[r2SCAN] Ba3ZrTi2O9 in Pmm2, +2% strain along [001], no Poisson relaxation: strain energy = 2.551 meV per atom, axial stress under uniaxial loading (tensile positive) = 3.313 GPa
[PET-OMat-S (machine-learned potential)] KLaPt2Sb2 in Pmm2, -1.5% biaxial strain in the (001) plane: strain energy = 1.873 meV per atom, average of the two in-plane principal stresses (tension taken as positive) = -0.774 GPa
[PBEsol] α-NaOH in Cmcm, +4.5% biaxial strain in the (001) plane, other dimensions held: strain energy = 7.766 meV per atom, average of the two in-plane principal stresses (tension taken as positive) = 2.531 GPa
[MACE-MPA-0 (machine-learned potential)] zinc-blende ZnS in F-43m, uniaxial [111] strain of +2%: strain energy = 2.869 meV per atom, axial stress under uniaxial loading (tensile positive) = 2.281 GPa
[PBEsol] ordered Cd0.25Zn0.75Se0.5Te0.5 in Pm, -2.4% biaxial strain parallel to (001): strain energy = 9.444 meV per atom, average of the two in-plane principal stresses (tension taken as positive) = -2.282 GPa
[GFN1-xTB (tight binding)] β-Ga2O3, -1.2% biaxial strain parallel to (001): strain energy = 2.497 meV per atom, average of the two in-plane principal stresses (tension taken as positive) = -3.065 GPa
[PET-OMAD-S (machine-learned potential)] Cu3PSe4 in Pmn21, +0.5% biaxial strain parallel to (100): strain energy = 0.377 meV per atom, average of the two in-plane principal stresses (tension taken as positive) = 0.599 GPa
[EAM (force field)] Cu15Al4 in P4/mmm, +3% biaxial strain parallel to (001): strain energy = 7.184 meV per atom, average of the two in-plane principal stresses (tension taken as positive) = 3.024 GPa
[PET-OMat-S (machine-learned potential)] Sc2AlN3 in Immm, under biaxial strain of +1% in the (001) plane, other dimensions fixed: strain energy = 3.393 meV per atom, average of the two in-plane principal stresses (tension taken as positive) = 5.016 GPa
[GFN1-xTB (tight binding)] hexagonal close-packed Ir, +1% biaxial strain parallel to (0001): strain energy = 3.522 meV per atom, average of the two in-plane principal stresses (tension taken as positive) = 2.520 GPa
[PBEsol] PbSnF4 in C2221, +1% biaxial strain in the (010) plane: strain energy = 0.793 meV per atom, average of the two in-plane principal stresses (tension taken as positive) = 0.865 GPa
[PBE] zinc-blende CdSe in F-43m, +0.5% uniaxial strain along [110]: strain energy = 0.097 meV per atom, axial stress under uniaxial loading (tensile positive) = 0.208 GPa